Task: estimate the RPBE result for the (1 0 0) orthorhombic Ni$_{2}$CoTi surface (Amm2).
Answer: non-dissociative N$_{2}$ adsorption energy with the RPBE functional -0.53 eV

Q: What does DFT (r2SCAN) give for triclinic CuAg$_{2}$PO$_{4}$ (P1)?
A: The shear elastic modulus is 22 GPa and the modulus of elasticity is 60 GPa.

Task: estimate the hybrid DFT (HSE06) result for trigonal InGeSe$_{3}$ (P$\bar{3}$1m).
Answer: calculated minimum direct band gap 1.83 eV

Q: What does DFT (r2SCAN) give for cubic IrNiP (F$\bar{4}$3m)?
A: The crystal density is 11.97 g/cc, the decomposition energy (negative if stable) is -21 meV atom⁻¹, the atomization energy per atom is 5.57 eV atom⁻¹ and the D(E$_{F}$) is 0.50 per eV per atom.

Q: What does DFT (r2SCAN) give for the (21$\bar{3}$0) hexagonal Ni$_{5}$Th surface (P6/mmm)?
A: The surface energy is 2.21 J m-2.

Q: What does r²SCAN+rVV10 give for rhombohedral Ga$_{2}$Ca$_{3}$S$_{6}$ (R$\bar{3}$m)?
A: The ΔE$_{f}$ is -1.67 eV atom⁻¹.

Q: What does r²SCAN+rVV10 give for IrGa15Bi8P8 (C2)?
A: The compression modulus is 62 GPa.

Q: What does r²SCAN+rVV10 give for Ge12Sb6NTe24 (Cm) (no spin)?
A: The ΔE$_{f}$ is 0.02 eV atom⁻¹.